Computed values

DFT (r2SCAN) run on ZrTi2S in Cmcm, (113) surface finished: vacuum work function = 3.44 eV
DFT (r2SCAN) run on La3Pd4 in R-3, (4-3-11) surface finished: vacuum work function = 2.98 eV
DFT (r2SCAN) run on (202̄1) Al₂BaSi₂ surface in P3̄m1, No. 164 finished: vacuum work function = 2.89 eV
DFT (r2SCAN) run on (102) CuS₂Zn surface in I4̄2d, No. 122 finished: vacuum work function = 6.04 eV
DFT (r2SCAN) run on (001) Pd₄Si₂Y surface in Pnma, No. 62 finished: vacuum work function = 3.81 eV
DFT (r2SCAN) run on (112) GaHf₂ surface in I4/mcm, No. 140 finished: vacuum work function = 3.65 eV
DFT (r2SCAN) run on (221) InOTi₃ surface in Pm3̄m, No. 221 finished: vacuum work function = 3.91 eV
DFT (r2SCAN) run on (001) Au₃Sb surface in Pmmn, No. 59 finished: vacuum work function = 4.74 eV
DFT (r2SCAN) run on (111) Al₆HfMo surface in P4/mmm, No. 123 finished: vacuum work function = 4.22 eV
DFT (r2SCAN) run on (102̄) Ag₆Li₃Mg surface in P2₁/m, No. 11 finished: vacuum work function = 3.66 eV
DFT (r2SCAN) run on (101) AlIr₂Nb surface in P4/mmm, No. 123 finished: vacuum work function = 4.12 eV
DFT (r2SCAN) run on (112̄0) AlFe₂ surface in P3̄m1, No. 164 finished: vacuum work function = 4.66 eV